First-principles data

With HISS, we obtain for NiTa2Se6 [C2/m] a density of electronic states g(E) within roughly 0.2 eV on either side of the Fermi level of 0.118 states/eV per atom. With GAM, we obtain for MnFe5PtNi [Amm2] a ΔEf of -0.09 eV per atom.